1. amorphous In-Ga-Zn oxide (In:Ga:Zn = 1:1:2), O atom (bonded to 2 In and 2 Ga; 3.94 Å from the defect) at an O vacancy with one H 2.1 Å away (charge -1; as H on metal; the missing O was bonded to 2 Ga and 1 Zn; the metals nearest to the vacant site are Ga at 1.4 Å, Ga at 1.4 Å, Zn at 2.1 Å, In at 3.1 Å and Zn at 3.1 Å): LAK on r2SCAN geometries (remark: such values missed their lab check; a learned potential made the glass; metals trap two of the electrons, and in HSE06 such forms are almost never as stable as charge +1) quadrupole coupling C_Q of ¹⁷O 3.70 MHz
2. a-In-Ga-O (cation ratio In:Ga = 1:5), O atom (bonded to 1 In and 2 Ga; 3.20 Å from the defect) at an O vacancy (charge 0; the missing O was bonded to 1 In and 2 Ga; nearest metals Ga at 1.3 Å, Ga at 1.8 Å, In at 2.4 Å, Ga at 3.3 Å and Ga at 3.6 Å): r²SCAN (remark: such values missed their lab check; a learned potential made the glass) quadrupole coupling C_Q of ¹⁷O 4.99 MHz, field-gradient asymmetry η 0.21
3. a-Ga-Zn-O (cation ratio Ga:Zn = 1:2), O atom (neighbours Ga at 1.89 Å (which has 3 O), Zn at 1.91 Å (4 O), Zn at 2.01 Å (4 O); 3.41 Å from the defect) at an O vacancy holding one H (charge -1; as H on metal; the missing O was bonded to 1 Ga and 3 Zn; nearest metals Ga at 1.7 Å, Zn at 1.9 Å, Zn at 2.1 Å, Zn at 2.3 Å and Ga at 3.5 Å): HSE06 on r2SCAN geometries (remark: such values missed their lab check; a learned potential made the glass; metals trap two of the electrons, and in HSE06 such forms are almost never as stable as charge +1) quadrupole coupling C_Q of ¹⁷O 4.54 MHz, field-gradient asymmetry η 0.73
4. amorphous In-Zn oxide (In:Zn = 1:2), O atom (bonded to 2 In and 2 Zn; 3.30 Å from the defect) at an O vacancy (charge 0; the missing O was bonded to 1 In and 2 Zn; nearest metals Zn at 1.6 Å, Zn at 1.6 Å, In at 1.9 Å, Zn at 3.3 Å and Zn at 3.4 Å): HSE06 on r2SCAN geometries (remark: such values missed their lab check; a learned potential made the glass) quadrupole coupling C_Q of ¹⁷O -2.87 MHz
5. a-Ga-Zn-O (cation ratio Ga:Zn = 5:1), O atom (bonded to 2 Ga and 1 Zn; 3.55 Å from the defect) at an O vacancy holding two H (charge 0; as two H on metals; the missing O was bonded to 3 Ga; nearest metals Ga at 1.7 Å, Ga at 1.9 Å, Ga at 2.1 Å, Zn at 2.9 Å and Ga at 3.0 Å): HSE06 on r2SCAN geometries (remark: such values missed their lab check; a learned potential made the glass) quadrupole coupling C_Q of ¹⁷O 5.56 MHz
6. a-In-Ga-O (cation ratio In:Ga = 2:1), O atom (bonded to 2 In and 1 Ga; 3.29 Å from the defect) at an O vacancy holding one H (charge -1; as H on metal; the missing O was bonded to 2 In and 1 Ga; nearest metals In at 1.6 Å, Ga at 1.8 Å, In at 2.2 Å, In at 3.5 Å and In at 3.5 Å): HSE06 on r2SCAN geometries (remark: such values missed their lab check; a learned potential made the glass; it may ionize in a larger cell; metals trap two of the electrons, and in HSE06 such forms are almost never as stable as charge +1) quadrupole coupling C_Q of ¹⁷O 5.84 MHz
7. a-Ga-Zn-O (cation ratio Ga:Zn = 2:1), O atom (bonded to 3 Ga; 3.43 Å from the defect) at an O vacancy holding one H (charge +1; as H on metal; the missing O was bonded to 2 Ga and 2 Zn; nearest metals Zn at 1.9 Å, Ga at 1.9 Å, Zn at 2.4 Å, Ga at 2.4 Å and Zn at 3.4 Å): HSE06 on r2SCAN geometries (remark: such values missed their lab check; a learned potential made the glass) quadrupole coupling C_Q of ¹⁷O 4.64 MHz
8. amorphous In-Ga-Zn oxide (In:Ga:Zn = 1:4:1), O atom (bonded to 1 In, 1 Ga and 1 Zn at 1.84 to 2.26 Å), defect-free, quenched sample 5: r²SCAN (remark: such values missed their lab check; a learned potential made the glass) quadrupole coupling C_Q of ¹⁷O 5.15 MHz, field-gradient asymmetry η 0.39
9. a-InGaZnO<sub>4</sub> (cooling rate 3 K/ps), O atom (bonded to 2 Ga and 1 Zn; 2.97 Å from the defect) at an O vacancy with one H 3.4 Å away (charge -1; as H on metal; the missing O was bonded to 2 Ga and 2 Zn; the metals nearest to the vacant site are Zn at 1.3 Å, Zn at 1.6 Å, Ga at 2.3 Å, In at 2.8 Å and Ga at 3.2 Å): LAK on r2SCAN geometries (remark: such values missed their lab check; a learned potential made the glass; it may ionize in a larger cell; metals trap two of the electrons, and in HSE06 such forms are almost never as stable as charge +1) quadrupole coupling C_Q of ¹⁷O 3.69 MHz
10. a-In-Zn-O (cation ratio In:Zn = 1:1), O atom (bonded to 1 In and 3 Zn at 1.93 to 2.11 Å) (the lower in coupling of 2 such), defect-free, melt-quenched sample 5: r²SCAN (remark: such values missed their lab check; a learned potential made the glass) quadrupole coupling C_Q of ¹⁷O -1.65 MHz, field-gradient asymmetry η 0.87
11. amorphous InGaZnO_x (In/Ga/Zn molar ratio 2/3/1), O atom (bonded to 2 In and 1 Ga; 2.85 Å from the defect) at interstitial H (charge -1; as H on metal; nearest metals Ga at 1.7 Å, Zn at 1.7 Å, Ga at 2.5 Å, In at 3.5 Å and In at 3.6 Å): r²SCAN (remark: such values missed their lab check; a learned potential made the glass; usually not the lowest form at this charge; includes a lasting rearrangement of the glass) quadrupole coupling C_Q of ¹⁷O 5.24 MHz, field-gradient asymmetry η 0.18
12. amorphous InGaZnO_x (In/Ga/Zn molar ratio 1/3/2), O atom (bonded to 2 Ga and 2 Zn; 2.72 Å from the defect) at an O vacancy (charge +2; the missing O was bonded to 3 Ga and 1 Zn; nearest metals Ga at 2.1 Å, Ga at 2.3 Å, Ga at 2.3 Å, Zn at 2.4 Å and Ga at 3.0 Å): HSE06 on r2SCAN geometries (remark: such values missed their lab check; a learned potential made the glass) quadrupole coupling C_Q of ¹⁷O 2.82 MHz
13. a-In-Ga-O (cation ratio In:Ga = 1:1), O atom (bonded to 1 In and 2 Ga at 1.91 to 2.11 Å), defect-free, melt-quenched sample 7: r²SCAN (remark: such values missed their lab check; a learned potential made the glass) quadrupole coupling C_Q of ¹⁷O 4.19 MHz, field-gradient asymmetry η 0.41
14. a-In-Ga-O (cation ratio In:Ga = 3:1), O atom (bonded to 2 In and 1 Ga; 2.99 Å from the defect) at interstitial H (charge -1; as H on metal; nearest metals In at 1.9 Å, In at 1.9 Å, In at 2.4 Å, In at 3.1 Å and In at 3.2 Å): LAK on r2SCAN geometries (remark: such values missed their lab check; a learned potential made the glass; usually not the lowest form at this charge) quadrupole coupling C_Q of ¹⁷O 5.29 MHz
15. a-In-Ga-O (cation ratio In:Ga = 1:2), O atom (neighbours Ga at 1.84 Å (which has 4 O), Ga at 1.91 Å (4 O), Ga at 1.94 Å (3 O); 2.43 Å from the defect) at an O vacancy (charge 0; the missing O was bonded to 2 In and 1 Ga; nearest metals Ga at 1.4 Å, In at 2.1 Å, In at 2.5 Å, Ga at 2.9 Å and Ga at 3.3 Å): HSE06 on r2SCAN geometries (remark: such values missed their lab check; a learned potential made the glass) quadrupole coupling C_Q of ¹⁷O 5.04 MHz, field-gradient asymmetry η 0.29
16. amorphous Ga-Zn oxide (Ga:Zn = 1:5), O atom (of a hydroxyl; neighbours Zn at 2.00 Å (which has 4 O), Zn at 2.00 Å (4 O), Zn at 2.20 Å (3 O); H at 0.994 Å; 0.99 Å from the defect) at interstitial H (charge -1; as a hydroxyl; nearest metals Zn at 2.3 Å, Zn at 2.3 Å, Zn at 2.4 Å, Zn at 2.6 Å and Zn at 2.9 Å): r²SCAN (remark: such values missed their lab check; a learned potential made the glass; it may ionize in a larger cell; metals trap two of the electrons, and in HSE06 such forms are almost never as stable as charge +1; includes a lasting rearrangement of the glass) quadrupole coupling C_Q of ¹⁷O -4.70 MHz, field-gradient asymmetry η 0.12
17. a-In-Zn-O (cation ratio In:Zn = 2:1), O atom (bonded to 2 In and 2 Zn; 3.12 Å from the defect) at an O vacancy holding one H (charge -1; as H on metal; the missing O was bonded to 3 In; nearest metals In at 1.8 Å, In at 2.0 Å, In at 3.0 Å, In at 3.5 Å and Zn at 3.5 Å): LAK on r2SCAN geometries (remark: such values missed their lab check; a learned potential made the glass; it may ionize in a larger cell; metals trap two of the electrons, and in HSE06 such forms are almost never as stable as charge +1; includes a lasting rearrangement of the glass) quadrupole coupling C_Q of ¹⁷O 1.98 MHz
18. amorphous In-Ga-Zn oxide (In:Ga:Zn = 1:1:4), O atom (bonded to 1 In, 1 Ga and 1 Zn; 2.92 Å from the defect) at an O vacancy holding two H (charge 0; as two H on metals; the missing O was bonded to 1 In, 1 Ga and 2 Zn; nearest metals Ga at 1.8 Å, Zn at 2.1 Å, In at 2.4 Å, Zn at 2.6 Å and Ga at 3.3 Å): r²SCAN (remark: such values missed their lab check; a learned potential made the glass) quadrupole coupling C_Q of ¹⁷O 4.99 MHz, field-gradient asymmetry η 0.54
19. amorphous In-Ga-Zn oxide (In:Ga:Zn = 3:2:1), O atom (bonded to 2 In and 1 Ga; 3.13 Å from the defect) at an O vacancy (charge 0; the missing O was bonded to 2 In and 2 Ga; nearest metals Ga at 1.7 Å, Ga at 1.8 Å, In at 2.0 Å, In at 2.4 Å and In at 3.5 Å): LAK on r2SCAN geometries (remark: such values missed their lab check; a learned potential made the glass; includes a lasting rearrangement of the glass) quadrupole coupling C_Q of ¹⁷O 5.34 MHz
20. a-In-Zn-O (cation ratio In:Zn = 1:5), O atom (bonded to 2 In and 2 Zn; 3.43 Å from the defect) at an O vacancy holding one H (charge +1; as H on metal; the missing O was bonded to 4 Zn; nearest metals Zn at 1.9 Å, Zn at 2.0 Å, Zn at 2.1 Å, Zn at 2.1 Å and Zn at 3.5 Å): LAK on r2SCAN geometries (remark: such values missed their lab check; a learned potential made the glass) quadrupole coupling C_Q of ¹⁷O 1.37 MHz
21. amorphous InGaZnO_x (In/Ga/Zn molar ratio 2/1/3), O atom (bonded to 1 In, 1 Ga and 2 Zn at 1.81 to 2.31 Å), defect-free, melt-quenched sample 7: HSE06 on r2SCAN geometries (remark: such values missed their lab check; a learned potential made the glass) quadrupole coupling C_Q of ¹⁷O 3.41 MHz
22. amorphous InGaZnO_x (In/Ga/Zn molar ratio 1/3/6), O atom (bonded to 2 Ga and 1 Zn; 3.56 Å from the defect) at an O vacancy (charge +2; the missing O was bonded to 1 Ga and 3 Zn; nearest metals Ga at 2.0 Å, Zn at 2.1 Å, Zn at 2.7 Å, Zn at 2.8 Å and Ga at 3.4 Å): LAK on r2SCAN geometries (remark: such values missed their lab check; a learned potential made the glass) quadrupole coupling C_Q of ¹⁷O 3.94 MHz
23. a-In-Zn-O (cation ratio In:Zn = 1:3), O atom (bonded to 1 In and 3 Zn; 3.64 Å from the defect) at an O vacancy (charge +2; the missing O was bonded to 1 In and 3 Zn; nearest metals Zn at 2.2 Å, Zn at 2.4 Å, Zn at 2.4 Å, In at 2.6 Å and Zn at 3.1 Å): r²SCAN (remark: such values missed their lab check; a learned potential made the glass) quadrupole coupling C_Q of ¹⁷O -3.59 MHz, field-gradient asymmetry η 0.86
24. a-In-Zn-O (cation ratio In:Zn = 5:1), O atom (bonded to 4 In at 2.13 to 2.23 Å) (the higher in coupling of 2 such), defect-free, melt-quenched sample 3: HSE06 on r2SCAN geometries (remark: such values missed their lab check; a learned potential made the glass) quadrupole coupling C_Q of ¹⁷O 2.28 MHz